Computed values

orthorhombic As1 Ga2 In1 P2 (Imm2) by HSE06 hybrid DFT → computed band gap 1.5 eV
orthorhombic Ge1 O4 Sr2 (Ama2), (010) in-plane biaxial strain of -3% by r2SCAN+D3(BJ) → computed band gap 3.9 eV